Simulation summary

| compound | space group | system | method | nuclear quadrupole coupling constant (NQCC) of gallium-69 [MHz] | Voronoi spin population of the atom [electrons] |
|---|---|---|---|---|---|
| β-Ga2O3 | C2/m | Cl on O's site next to Zn on Ga's site, charge +1, spin 1/2, on the Ga site with 4 O at a mean 1.84 Å and the O site with 3 Ga at a mean 1.91 Å, about C1 symmetry, nucleus: Ga with 4 O at 1.82 to 1.88 Å, 3.12 Å from the atom with the most spin | DD-PBE0 on HSE06 geometries | 21.9 | -0.004 |